Calculated properties

Crystal & Case & Functional & Remark & ε$_{r}$^S (static, mean) & Lowest principal clamped static permittivity ε^S & Intermediate principal low-frequency dielectric constant at constant strain, ionic plus electronic & Highest principal static k value at fixed strain \\
\hline
P42/nmc-phase HfO$_{2}$ with 12.5% Al and 6.25% Ti cation substitution, compensated by vacancies on 3.12% of the O sites & stress-free, Hf$_{26}$Al$_{4}$Ti$_{2}$O$_{62}$ SQS supercell, one configuration & r²SCAN+rVV10 & this method missed its lab check; the tetragonal cell is distorted, and is tetragonal only on average & 25.9 & 18.9 & 28.2 & 30.7 \\
monoclinic (P21/c) Hf$_{0.5}$Zr$_{0.5}$O$_{2}$ with La on 6.25% and Ge on 3.12% of cation sites and compensating vacancies on 1.56% of O sites & stress-free, Zr$_{15}$Hf$_{14}$La$_{2}$GeO$_{63}$ SQS supercell, one configuration & r2SCAN & - & 20.3 & 17.0 & 21.2 & 22.6 \\